Computed values

Task: estimate the MS0 result for Mg2CdZnS4 [R3m].
Answer: volume 22.6 Å³/atom